DFT results

[r2SCAN+rVV10] GaCl (space group C2/m): electron effective mass me* at 12° from a = 0.37 m_0, effective electron mass in the b direction = 0.52 m_0, electron effective mass at 12° from the normal to the ab plane = 1.0 m_0